DFT results

hexagonal YAuIn (P-62m, hexagonal) was studied in r2SCAN, where its degree of current spin polarization (negative when minority-spin dominated) equals 0.0 %. Within r2SCAN+rVV10, Ba2CaCu2AuO7 (Pmmm) is found to have a degree of current spin polarization (negative when minority-spin dominated) of 0.0 %, an rms Fermi velocity of 4.09 10⁵ m/s, a smallest principal plasma frequency of 1.16 eV, a ρλ figure of merit of 31.1 10⁻¹⁶ Ω m², a ρ_0λ along the optimal transport axis of 20.0 10⁻¹⁶ Ω m² and a resistivity × electron MFP, worst axis of 139.9 10⁻¹⁶ Ω m². tetragonal LaPd2P2 (I4/mmm, tetragonal) was studied in r2SCAN, where its degree of current spin polarization (negative when minority-spin dominated) equals 0.0 %. Within r2SCAN+rVV10, rhombohedral HgGa3 (R-3m, rhombohedral) is found to have a degree of current spin polarization (negative when minority-spin dominated) of 0.0 %, an rms Fermi velocity of 12.45 10⁵ m/s, a smallest principal plasma frequency of 7.26 eV, a ρλ figure of merit of 9.8 10⁻¹⁶ Ω m², a ρ_0λ along the optimal transport axis of 8.7 10⁻¹⁶ Ω m² and a resistivity × electron MFP, worst axis of 12.8 10⁻¹⁶ Ω m². Within r2SCAN+rVV10, tetragonal Sc7Ru6Cl2 (I4/mmm, tetragonal) is found to have a degree of current spin polarization (negative when minority-spin dominated) of 0.0 %, an rms Fermi velocity of 5.03 10⁵ m/s, a ρλ figure of merit of 15.9 10⁻¹⁶ Ω m², a ρ_0λ along the optimal transport axis of 10.6 10⁻¹⁶ Ω m², an intraband plasma frequency maximised over crystal directions of 5.25 eV and a difference between the maximum and minimum plasma frequencies of 4.83 eV. trigonal TaSeS (P3m1, trigonal) was studied in r2SCAN+D4, where its degree of current spin polarization (negative when minority-spin dominated) equals 0.0 %, its rms Fermi velocity equals 5.56 10⁵ m/s, its smallest principal plasma frequency equals 1.78 eV, its intraband plasma frequency maximised over crystal directions equals 5.35 eV, its ρλ figure of merit equals 14.3 10⁻¹⁶ Ω m² and its ρ_0λ along the optimal transport axis equals 10.2 10⁻¹⁶ Ω m². rhombohedral BaHf4S8 (R-3m, rhombohedral) was studied in r2SCAN, where its degree of current spin polarization (negative when minority-spin dominated) equals 0.0 %, its smallest principal plasma frequency equals 0.70 eV, its intraband plasma frequency maximised over crystal directions equals 3.42 eV, its ρλ figure of merit equals 31.3 10⁻¹⁶ Ω m², its ρ_0λ along the optimal transport axis equals 21.4 10⁻¹⁶ Ω m² and its resistivity × electron MFP, worst axis equals 428.3 10⁻¹⁶ Ω m². orthorhombic Cs3Pd2Ge2Br (Cmcm, orthorhombic) was studied in r2SCAN+rVV10, where its degree of current spin polarization (negative when minority-spin dominated) equals 0.0 %, its rms Fermi velocity equals 5.75 10⁵ m/s, its smallest principal plasma frequency equals 0.41 eV, its ρλ figure of merit equals 47.7 10⁻¹⁶ Ω m², its ρ_0λ along the optimal transport axis equals 16.6 10⁻¹⁶ Ω m² and its max. plasma freq. equals 4.28 eV. Within r2SCAN+rVV10, tetragonal Sr2Nb5O9 (P4/mmm, tetragonal) is found to have a degree of current spin polarization (negative when minority-spin dominated) of 0.0 %, an rms Fermi velocity of 5.76 10⁵ m/s, a smallest principal plasma frequency of 1.36 eV, a ρλ figure of merit of 29.6 10⁻¹⁶ Ω m², a ρ_0λ along the optimal transport axis of 21.3 10⁻¹⁶ Ω m² and a resistivity × electron MFP, worst axis of 135.2 10⁻¹⁶ Ω m². ReBe12 (I4/mmm) was studied in r2SCAN, where its degree of current spin polarization (negative when minority-spin dominated) equals 0.0 %, its smallest principal plasma frequency equals 4.35 eV, its intraband plasma frequency maximised over crystal directions equals 4.97 eV, its ρλ figure of merit equals 15.9 10⁻¹⁶ Ω m², its bulk resistivity × electron MFP along the best axis equals 13.8 10⁻¹⁶ Ω m² and its resistivity × electron MFP, worst axis equals 17.2 10⁻¹⁶ Ω m². Within r2SCAN, hexagonal ScRuGe (P-62m, hexagonal) is found to have a degree of current spin polarization (negative when minority-spin dominated) of 0.0 %, a smallest principal plasma frequency of 0.66 eV, an intraband plasma frequency maximised over crystal directions of 4.87 eV, a ρλ figure of merit of 27.4 10⁻¹⁶ Ω m², a ρ_0λ along the optimal transport axis of 9.5 10⁻¹⁶ Ω m² and a resistivity × electron MFP, worst axis of 507.6 10⁻¹⁶ Ω m². TiB12 (Fm-3m) was studied in r2SCAN, where its degree of current spin polarization (negative when minority-spin dominated) equals 0.0 %, its smallest principal plasma frequency equals 5.70 eV, its intraband plasma frequency maximised over crystal directions equals 5.70 eV, its ρλ figure of merit equals 13.0 10⁻¹⁶ Ω m², its ρ_0λ along the optimal transport axis equals 13.0 10⁻¹⁶ Ω m² and its resistivity × electron MFP, worst axis equals 13.0 10⁻¹⁶ Ω m². rhombohedral TlTa2Te4 (R-3m, rhombohedral) was studied in r2SCAN+rVV10, where its degree of current spin polarization (negative when minority-spin dominated) equals 0.0 %, its rms Fermi velocity equals 3.55 10⁵ m/s, its smallest principal plasma frequency equals 1.19 eV, its ρλ figure of merit equals 28.8 10⁻¹⁶ Ω m², its ρ_0λ along the optimal transport axis equals 20.7 10⁻¹⁶ Ω m² and its resistivity × electron MFP, worst axis equals 130.8 10⁻¹⁶ Ω m². Rb2PdPb6 (P-62m) was studied in r2SCAN+rVV10, where its degree of current spin polarization (negative when minority-spin dominated) equals 0.0 %, its rms Fermi velocity equals 4.46 10⁵ m/s, its smallest principal plasma frequency equals 1.42 eV, its ρλ figure of merit equals 28.5 10⁻¹⁶ Ω m², its ρ_0λ along the optimal transport axis equals 12.0 10⁻¹⁶ Ω m² and its resistivity × electron MFP, worst axis equals 89.6 10⁻¹⁶ Ω m². Within r2SCAN, tetragonal SrAg2Bi2 (P4/nmm, tetragonal) is found to have a degree of current spin polarization (negative when minority-spin dominated) of 0.0 %, a smallest principal plasma frequency of 1.53 eV, an intraband plasma frequency maximised over crystal directions of 4.93 eV, a ρλ figure of merit of 26.1 10⁻¹⁶ Ω m², a ρ_0λ along the optimal transport axis of 18.5 10⁻¹⁶ Ω m² and a resistivity × electron MFP, worst axis of 148.7 10⁻¹⁶ Ω m². Within r2SCAN+rVV10, tetragonal Cs3Tl5 (P4/mmm, tetragonal) is found to have a degree of current spin polarization (negative when minority-spin dominated) of 0.0 %, an rms Fermi velocity of 4.79 10⁵ m/s, a smallest principal plasma frequency of 1.20 eV, a ρλ figure of merit of 69.0 10⁻¹⁶ Ω m², a ρ_0λ along the optimal transport axis of 40.4 10⁻¹⁶ Ω m² and a resistivity × electron MFP, worst axis of 106.6 10⁻¹⁶ Ω m². Within PBE, orthorhombic La3Ga (Cmcm, orthorhombic) is found to have a degree of current spin polarization (negative when minority-spin dominated) of 0.0 %. Within r2SCAN, Sc4Sn2Ge (I-42d) is found to have a degree of current spin polarization (negative when minority-spin dominated) of 0.0 %, a smallest principal plasma frequency of 0.80 eV, an intraband plasma frequency maximised over crystal directions of 0.84 eV, a ρλ figure of merit of 175.4 10⁻¹⁶ Ω m², a ρ_0λ along the optimal transport axis of 172.5 10⁻¹⁶ Ω m² and a resistivity × electron MFP, worst axis of 181.3 10⁻¹⁶ Ω m². AlB2-type NbB2 (P6/mmm, hexagonal) was studied in r2SCAN+rVV10, where its degree of current spin polarization (negative when minority-spin dominated) equals 0.0 %, its rms Fermi velocity equals 8.99 10⁵ m/s, its smallest principal plasma frequency equals 8.61 eV, its ρλ figure of merit equals 6.1 10⁻¹⁶ Ω m², its ρ_0λ along the optimal transport axis equals 5.9 10⁻¹⁶ Ω m² and its resistivity × electron MFP, worst axis equals 6.1 10⁻¹⁶ Ω m². Within r2SCAN+rVV10, SrPr4Pt5 (Cmcm) is found to have a degree of current spin polarization (negative when minority-spin dominated) of 0.0 %, an rms Fermi velocity of 5.26 10⁵ m/s, a smallest principal plasma frequency of 1.89 eV, a ρλ figure of merit of 16.6 10⁻¹⁶ Ω m², a ρ_0λ along the optimal transport axis of 11.1 10⁻¹⁶ Ω m² and a resistivity × electron MFP, worst axis of 66.6 10⁻¹⁶ Ω m². CaZnGa4 (P-6m2) was studied in PBE, where its degree of current spin polarization (negative when minority-spin dominated) equals 0.0 %. hexagonal TiPtGa (P63/mmc, hexagonal) was studied in r2SCAN+rVV10, where its degree of current spin polarization (negative when minority-spin dominated) equals 0.0 %, its rms Fermi velocity equals 4.05 10⁵ m/s, its smallest principal plasma frequency equals 3.44 eV, its ρλ figure of merit equals 17.5 10⁻¹⁶ Ω m², its ρ_0λ along the optimal transport axis equals 16.6 10⁻¹⁶ Ω m² and its resistivity × electron MFP, worst axis equals 18.1 10⁻¹⁶ Ω m². Within r2SCAN+rVV10, trigonal TaPb7Se2 (P3m1, trigonal) is found to have a degree of current spin polarization (negative when minority-spin dominated) of 0.0 %, an rms Fermi velocity of 8.24 10⁵ m/s, a smallest principal plasma frequency of 3.82 eV, a ρλ figure of merit of 14.1 10⁻¹⁶ Ω m², a ρ_0λ along the optimal transport axis of 11.0 10⁻¹⁶ Ω m² and a resistivity × electron MFP, worst axis of 32.7 10⁻¹⁶ Ω m². Within r2SCAN+rVV10, alpha-ThSi2-type LaGe2 is found to have a degree of current spin polarization (negative when minority-spin dominated) of 0.0 %, an rms Fermi velocity of 6.74 10⁵ m/s, a smallest principal plasma frequency of 4.05 eV, a ρλ figure of merit of 18.4 10⁻¹⁶ Ω m², a ρ_0λ along the optimal transport axis of 15.7 10⁻¹⁶ Ω m² and a resistivity × electron MFP, worst axis of 20.1 10⁻¹⁶ Ω m².